1. 4H-CSi, complex formed by silicon-site scandium and silicon-site vanadium, 4H polytype, charge +1, spin 1/2, on the quasi-cubic site of Si and the quasi-cubic site of Si, about C1 symmetry: PBEsol on HSE06 geometries net spin on all the C atoms 0.85 electrons, net spin on all the Sc atoms 0.08 electrons, net spin on all the Si atoms 0.07 electrons, net spin on all the V atoms 0.00 electrons